Calculated properties

## amorphous Ga-Zn oxide (Ga:Zn = 2:1), Ga atom (bonded to 4 O; 3.50 Å from the defect) at an O vacancy (charge 0; the missing O was bonded to 2 Ga and 2 Zn; nearest metals Ga at 1.6 Å, Ga at 1.8 Å, Zn at 2.5 Å, Zn at 2.6 Å and Zn at 2.8 Å)
DFT-r2SCAN results
remark: not checked against measurements; a learned potential made the glass; with the core hole its sign may differ
initial-state Ga 1s binding-energy shift (relative to its element's mean in the defect-free film): -0.29 eV
initial-state Ga 1s binding-energy shift (relative to the same atom without the defect): -0.01 eV

## amorphous oxide with a metal composition of In:Ga:Zn = 2:3:1, Ga atom (bonded to 4 O; 2.30 Å from the defect) at interstitial H (charge -1; as a hydroxyl; nearest metals Ga at 2.3 Å, In at 2.8 Å, In at 2.8 Å, In at 2.9 Å and Ga at 2.9 Å)
DFT-r2SCAN results
remark: not checked against measurements; a learned potential made the glass; metals trap two of the electrons, and in HSE06 such forms are almost never as stable as charge +1; includes a lasting rearrangement of the glass; without the cell's charged background, about 0.2 eV higher per unit of positive charge; with the core hole its sign may differ
initial-state Ga 1s binding-energy shift (relative to its element's mean in the defect-free film): -0.03 eV
initial-state Ga 1s binding-energy shift (relative to the same atom without the defect): 0.10 eV

## amorphous Ga-Zn mixed oxide with a molar Ga-to-Zn ratio of 5:1, Ga atom (bonded to 4 O; 3.44 Å from the defect) at interstitial H (charge +1; as a hydroxyl; nearest metals Ga at 2.4 Å, Ga at 2.5 Å, Ga at 2.7 Å, Ga at 3.1 Å and Ga at 3.4 Å)
DFT-r2SCAN results
remark: not checked against measurements; a learned potential made the glass; includes a lasting rearrangement of the glass; without the cell's charged background, about 0.2 eV higher per unit of positive charge; with the core hole its sign may differ
initial-state Ga 1s binding-energy shift (relative to its element's mean in the defect-free film): -0.05 eV
initial-state Ga 1s binding-energy shift (relative to the same atom without the defect): -0.08 eV